DFT results

r2SCAN predicts that monoclinic Cs₃Y₂ScSe₃S₃ (space group Cm) has a bulk modulus of 42 GPa.
r2SCAN gives triclinic Ca₂Zr₇O₁₆ (space group P1) a bulk modulus of 185 GPa.
PBEsol gives monoclinic La₂RuIrB₂ (space group P2₁) a bulk modulus of 110 GPa.
r2SCAN gives ScHS (space group P-6m2) a bulk modulus of 112 GPa.
r2SCAN predicts that orthorhombic SrTcO₃ (space group Pnma) has a bulk modulus of 187 GPa.
r2SCAN+rVV10 predicts that orthorhombic InGa₂S₃ (space group Pnnm) has a bulk modulus of 33 GPa.
r2SCAN gives triclinic MgNb₆O₁₆ (space group P1) a bulk modulus of 167 GPa.
r2SCAN+rVV10 gives cubic Sc₃Se₄ (space group Pm3̄m) a bulk modulus of 83 GPa.
r2SCAN predicts that tetragonal IrPtGa₃ (space group P4̄c2) has a bulk modulus of 154 GPa.
r2SCAN predicts that hexagonal TaW₃C₄ (space group P6̄m2) has a bulk modulus of 376 GPa.
r2SCAN predicts that tetragonal TiAl₇ (space group P4/mmm) has a bulk modulus of 103 GPa.
r2SCAN gives cubic Lu₂Co₃Ni (space group P4₃32) a bulk modulus of 127 GPa.
r2SCAN predicts that cubic ZrV (space group Pm3̄m) has a bulk modulus of 104 GPa.
r2SCAN+U predicts that LiMgCr(PO4)2 (space group Cm) has a bulk modulus of 119 GPa.
PBEsol predicts that cubic Li₂MgGa (space group F4̄3m) has a bulk modulus of 36 GPa.
r2SCAN+rVV10 gives monoclinic V₂Mo₃O₁₄ (space group C2) a bulk modulus of 34 GPa.